We ran WC on Pt4Ti2HfSb4 (No. 121) and found that its theoretical maximum gap around the Fermi energy is 0.802 eV and its theoretical energy gap between occupied and unoccupied states is 0.802 eV.

When the (110) surface of Hf4ZrC2N3 (C2/m) (9.1 Å film) is calculated with HSE06, the workfunction is 3.9 eV.

We ran v2-sregTM on Nb2CN (11-20) (No. 187) (film 7.5 angstroms in thickness) and found that its N(E) within ~0.2 eV of EF is 0.663 states/eV per atom.

When TiInCu3Se4 (No. 215) is calculated with WC, the average electron effective mass is 0.89 mₑ.

We ran PBEsol on the (100) surface of CaIrPtSi2 (P4/nmm) (8.2 Å film) and found that its E_surf is 1.6 J/m2.

When ordered GaP0.6Sb0.4 (No. 44) is calculated with PET-OMat-S (machine-learned potential), the E_form is -0.3 eV atom⁻¹.

We ran HSE06 on the (010) surface of In2Au2Sn (P21/m) (7.1 Å film) and found that its N(E) within ~0.2 eV of EF is 0.473 states/eV per atom.

We ran PBEsol on neutral Mn_Co in CoMn2Cr (No. 123) (32-atom supercell, referenced to the pure elements) (remark: doubtful) and found that its formation enthalpy is 0.5 eV.

When neutral V_B (next to 2 B and 8 Fe) in CoFe6MnB4 (No. 35) (36-atom supercell, referenced to the pure elements) is calculated with PBEsol, the formation enthalpy is 2.0 eV.

When a 2D slab of nickel diselenide (NiSe2) (No. 164) (layer count 2) is calculated with LDA, the workfunction is 5.0 eV.

When CuRb2Cl2Br2 (110) (No. 64) (film 9.8 angstroms in thickness) is calculated with PBEsol (remark: doubtful), the net magnetization is 0.1 μB per atom.

When Br_Se (site 3 of 8) in SnZrHf2Se8 (No. 156) (1 in every 24 substituted) is calculated with DD-RSH-CAM, the theoretical energy gap between occupied and unoccupied states is 0.000 eV.

When Ge_Ti in A15 PtTi3 (1 in every 24 substituted) is calculated with optB88-vdW, the N(E) within ~0.4 eV of EF is 1.165 states/eV per atom.

When a neutral Cd vacancy (next to 4 Se) in Mg2Cd2Se3Te (R3m) (32-atom cell) is calculated with r²SCAN, the average outward relaxation of the first-neighbor shell around the defect is -0.070 Å and the maximum host-atom displacement Δr_max is 0.143 Å.

We ran r²SCAN+SOC on AlRuMo (110) (No. 107) (film 4.2 angstroms in thickness) and found that its workfunction is 4.7 eV.

We ran HSE06 on Co3Sc2Si (10-10) (No. 194) (film 4.3 angstroms in thickness) (remark: doubtful) and found that its near-EF spin polarization is 27.44 %.

When neutral V_S (site 1 of 4) in SnTiS4 (No. 164) (36-atom host supercell) is calculated with rVV10, the net spin magnetisation per cell is 1.953 Bohr magnetons and the maximum local spin moment is 0.468 Bohr magnetons.

When a 2D slab of Sn3HfS4Se4 (No. 8) (1 monolayer) is calculated with LDA (remark: doubtful), the ionisation energy is 6.4 eV.

We ran HSE06 on Sc2MgB6 (10-10) (No. 191) (film 4.7 angstroms in thickness) and found that its theoretical energy band gap is 0.0 eV.

We ran PBEsol on a (10-10)-oriented film of AlCrTaC (slab thickness of about 8 Å, surface indexed in the ordered cell) and found that its workfunction is 4.2 eV.

We ran HSE06 on TaHfSi (100) (No. 129) (film 7.6 angstroms in thickness) (remark: doubtful: it includes the strain energy of another functional's geometry) and found that its E_surf is 2.7 J/m2.

We ran r²SCAN on InPd6W (No. 123) and found that its N(E) within ~0.4 eV of EF is 0.624 states/eV per atom.

When the (101) surface of AcZnAsO (P4/nmm) (3.8 Å film) is calculated with HSE06, the theoretical minimum direct band gap is 2.189 eV.

We ran PBEsol+DMFT on Zr_W (site 1 of 3) in W5Nb2C2N5 (No. 187) (Zr doping level: 20%) and found that its maximum dynamically screened moment of a d shell in the paramagnetic state is 0.044 Bohr magnetons and its max. d-shell μ_inst is 1.573 Bohr magnetons.